Simulation summary

[DD-r2SCAN] 4H-SiC [P63mc], W on Si's site, on the quasi-cubic site of Si, net spin 1 μB at charge +1 and 2 μB at charge 0 (remark: from an extrapolated curve; such barriers missed their lab check, and real ones can be far lower): height of the crossing point above the initial-state minimum in the configuration coordinate diagram, hole capture at q = 0 = 1.49 eV
[DD-r2SCAN] monoclinic HfO2 [P21/c], F on O's site, on the O site with 3 Hf neighbours at a mean 2.08 Å, net spin 0 μB at charge +1 and 1 μB at charge 0 (remark: from an extrapolated curve; such barriers missed their lab check, and real ones can be far lower): classical thermal barrier for electron capture from the 1D configuration-coordinate model, starting charge state +1 = 0.04 eV, Marcus barrier for electron capture in charge state +1 = 0.06 eV
[HSE06 hybrid DFT] beta-Si3N4 [P63/m, No. 176], phosphorus atom occupying a silicon lattice site (P_Si), net spin 1 μB at charge -2 and 0 μB at charge -3 (remark: it has rearranged away from the named sites; one charge is never the lowest (negative U); such barriers missed their lab check, and real ones can be far lower): classical thermal barrier for electron capture from the 1D configuration-coordinate model, starting charge state -2 = 0.01 eV, Marcus barrier for electron capture in charge state -2 = 0.01 eV, Marcus barrier for hole capture in charge state -3 = 2.14 eV
[HSE06 hybrid DFT] α-quartz SiO2, carbon atom occupying an oxygen lattice site (C_O), net spin 2 μB at charge 0 and 1 μB at charge -1 (remark: from an extrapolated curve; such barriers missed their lab check, and real ones can be far lower): classical thermal barrier for electron capture from the 1D configuration-coordinate model, starting charge state 0 = 0.41 eV
[HISS] β-Ga2O3 [C2/m], C on O's site, on the O site with 3 Ga neighbours at a mean 1.91 Å, net spin 1 μB at charge +3 and 0 μB at charge +2, in a metastable form at charge +2 (remark: it has rearranged away from the named sites; one charge is never the lowest (negative U); the host also self-traps holes; such barriers missed their lab check, and real ones can be far lower): height of the crossing point above the initial-state minimum in the configuration coordinate diagram, hole capture at q = +2 = 0.61 eV, Marcus barrier for hole capture in charge state +2 = 0.26 eV
[HISS] hexagonal GaN, silver atom occupying a gallium lattice site (Ag_Ga), net spin 1 μB at charge -1 and 0 μB at charge -2, in a metastable form at charge -1 (remark: from an extrapolated curve; such barriers missed their lab check, and real ones can be far lower): height of the crossing point above the initial-state minimum in the configuration coordinate diagram, hole capture at q = -2 = 1.54 eV
[DD-r2SCAN] monoclinic ZrO2, sulfur atom occupying an oxygen lattice site (S_O), on the O site with 3 Zr neighbours at a mean 2.09 Å, net spin 0 μB at charge 0 and 1 μB at charge -1 (remark: from an extrapolated curve; such barriers missed their lab check, and real ones can be far lower): classical thermal barrier for electron capture from the 1D configuration-coordinate model, starting charge state 0 = 0.02 eV, Marcus barrier for electron capture in charge state 0 = 0.03 eV
[HISS] diamond cubic Si [Fd-3m], W on Si's site, net spin 2 μB at charge 0 and 1 μB at charge -1 (remark: such barriers missed their lab check, and real ones can be far lower): classical thermal barrier for electron capture from the 1D configuration-coordinate model, starting charge state 0 = 0.01 eV, Marcus barrier for electron capture in charge state 0 = 0.01 eV